## Al2SbAs in P-4m2, Na on Al's site, an ordered alloy
r2SCAN+rVV10 results
nearest-neighbour distance d_NN of Na (neighbour: As), charge -1: 2.64 Å
off-center displacement of Na (charge state -1): 0.41 Å
nearest-neighbour distance d_NN of Na (neighbour: As), charge -2: 2.65 Å
off-center displacement of Na (charge state -2): 0.39 Å